| Crystal | Space group | Case | Theory | Remark | Result |
|---|---|---|---|---|---|
| outward migration of nitrogen at Rh(100) | - | 1.7 N atoms/nm², from the most stable subsurface site within 2.15 Å of the surface to the most stable surface site | RPBE + harmonic transition-state theory on rescaled rev-vdW-DF2 geometries and vibrations | - | log₁₀(k/s⁻¹) at 200 °C 12.3; log₁₀(k/s⁻¹) at 300 °C 12.4; log₁₀(k/s⁻¹) at 400 °C 12.5 |
| gas-phase dissociative ionization e⁻ + AlH(vinyl) → AlH + C2H3⁺ + 2 e⁻ | - | - | B2GP-PLYP-D3(BJ)//ωB97X-D3(BJ) | not checked against measurements | Eth (thermochemical, 0 K) 10.95 eV |
| gaseous NHCHCHNH | - | partial pressure 10 Pa in 100 Pa of N2 | unimolecular rate theory on ωB97M-V//PBE0-D3(BJ) | this method missed its lab check on main-group rates; faster routes may be missing | log10 of the upper limit to the total single-step unimolecular decomposition rate in s⁻¹ at 100 °C -36.3; log10 of the upper limit to the total single-step unimolecular decomposition rate in s⁻¹ at 200 °C -24.9; log10 of the upper limit to the total single-step unimolecular decomposition rate in s⁻¹ at 300 °C -17.6; log10 of the upper limit to the total single-step unimolecular decomposition rate in s⁻¹ at 400 °C -12.4; lower bound on the temperature at which the total one-step unimolecular decomposition rate reaches 0.01 s⁻¹ 800 °C |
| Si | - | Ni_i, electrically neutral | r²SCAN + T-matrix and Boltzmann transport | this method missed its lab check; rough, as an atom is too loosely held to be harmonic | lattice thermal conductivity at 300 K for a defect concentration of 1 × 10¹⁷ cm⁻³ 164 W m-1 K-1; κL at 300 K with 1 × 10¹⁸ defects/cm³ 161 W m-1 K-1; 300 K lattice thermal conductivity at a defect density of 1E19 cm-3 138 W m-1 K-1; phonon thermal conductivity at 300 K and a defect density of 1 × 10²⁰ cm⁻³ 77.9 W m-1 K-1; phonon heat conductivity for 1 × 10²¹ defects per cubic centimeter at 300 K 29.5 W m-1 K-1 |
| InGaZnO4 | P2/m | Sb_Ga, Ga and Zn ordered in rows, charge +1, spin 1/2, about Cs symmetry, nucleus: O with 1 Ga at 1.88 Å, 1 Sb at 2.02 Å and 1 Zn at 2.03 Å, 2.02 Å from the atom with the most spin, mean of 2 alike | r²SCAN on HSE06 geometries | this charge is never the stable one | e²qQ/h for ¹⁷O 5.31 MHz; net unpaired spin inside the atomic Voronoi polyhedron 0.140 electrons |
| gas-phase reaction AlH2(tBu) → AlH + isobutane | - | - | PBE0-D3(BJ) | not checked against measurements | molar enthalpy of reaction, Δ_rH_m, at 298 K 93.4 kJ/mol; ΔS of reaction at T = 298 K and p = 1 bar 119 J/(mol K) |
| β-Si3N4(0001) with NH2 and NH coverages of 6.0 and 6.0 nm⁻² | - | band of the antisymmetric N-H stretch of weakly hydrogen-bonded NH2 bonded to Hf and Si (one mode per cell) at the reacting site after the step N-HfCl3* + NH3 → N-HfCl2(NH2)* + HCl (earlier: HfCl4 binds at N-H and loses Cl as HCl), cell area 1.5 nm² | rev-vdW-DF2 | the product may have lower forms | avg. bond length (stretching bonds) 1.022 Å |
| W | Im-3m | in compression along [111], other stresses relaxed | RPBE | - | compressive true stress σ_true at 0.8% compressive strain 3.01 GPa; compressive true stress σ_true at 2% compressive strain 7.95 GPa; compressive true stress σ_true at 4% compressive strain 17.7 GPa; compressive true stress σ_true at 6% compressive strain 29.6 GPa; compressive true stress σ_true at 8% compressive strain 43.9 GPa; compressive true stress σ_true at 10% compressive strain 60.8 GPa |
| gas-phase dissociative electron attachment e⁻ + Ru(EtCp)(CO) → Ru(CO)⁻ + EtCp | - | - | B2GP-PLYP-D3(BJ)//ωB97X-D3(BJ) | not checked against measurements; spin-contaminated | Eth (thermochemical, 0 K) 2.74 eV |
| gaseous GeH(SiH3) | - | name: hydrido(silyl)germanium | ωB97M-V without VV10//ωB97X-D3(BJ) | not checked against measurements | mean static electronic polarizability volume α′ 10.4 Å3 |
| interstitial fluorine in amorphous indium gallium zinc oxide (In:Ga:Zn = 1:4:1) | - | site where it relaxes to a fluoride ion in the -1 charge state, F coordinated to Ga (1.91 Å) and In (2.20 Å), Fermi level at the CBM, relative to ½F2 | HSE | a learned potential made the glass; not checked against measurements; one site in one model | ΔEf (charge -1) -2.86 eV |
| Zn/Ta-substituted TiO2 with the α-PbO2 crystal structure (2 Ti-site Zn and 4 Ti-site Ta per 12 f.u.) | - | stress-free, lowest-energy arrangement identified | r²SCAN+rVV10 | this method missed its lab check; these methods wrongly put other TiO2 phases below rutile; the α-PbO2-type cell's phonons weren't tested | total energy with respect to the rutile phase -24.3 meV per formula unit |